Compound	Symmetry	Theory	Result
monoclinic RuAsS	P2_1	PET-OMat-S (machine-learned potential)	B_0 144 GPa
orthorhombic Mn3B4	Immm	DFT (PBEsol)	total magnetic moment per atom 0.65 μB per atom
Hf3Al	Pm-3n	HSE06 hybrid DFT	calculated band gap 0.00 eV
tetragonal Cs2FeH4	I4/mmm	DFT (PBEsol)	cell volume per atom 23.1 Å^3/atom